According to HSE06, the point defect Si_N in a-Si3N4 (mean of the individual site values) (remark: this method missed its lab check in oxides; a learned potential made the glass) has a vertical (Franck–Condon) -1 → 0 transition level above the VBM of 1.02 eV and a vertical (Franck–Condon) -1 → 0 transition level below the CBM of 3.25 eV.

At the HSE06 level, the point defect Cu_i in a-ZrO2 (mean of the individual site values) (remark: this method missed its lab check; a learned potential made the glass; only 1 of 6 sites gave a value) shows a vertical (Franck–Condon) +1 → 0 transition level above the VBM of 4.93 eV and a vertical (Franck–Condon) +1 → 0 transition level below the CBM of 0.05 eV.

According to HSE06, the point defect Ag_i in a-La2Hf2O7 (mean of the individual site values) (remark: this method missed its lab check; a learned potential made the glass; often inside a band) has a vertical (Franck–Condon) +2 → +3 transition level above the VBM of -0.43 eV, a vertical (Franck–Condon) +2 → +3 transition level below the CBM of 5.78 eV, a vertical (Franck–Condon) +1 → +2 transition level above the VBM of -0.23 eV and a vertical (Franck–Condon) +1 → +2 transition level below the CBM of 5.58 eV.

At the HSE06 level, the point defect Ti_i in a-TiO2 (mean of the individual site values) (remark: this method missed its lab check; a learned potential made the glass; only 3 of 6 sites gave a value) shows a vertical (Franck–Condon) +2 → +3 transition level above the VBM of 2.93 eV and a vertical (Franck–Condon) +2 → +3 transition level below the CBM of 1.30 eV.